Simulation summary

According to MS-B86bl, LaAu4 [I4/mmm] has a density of states within about 0.4 eV of the Fermi level of 0.382 states/eV per atom.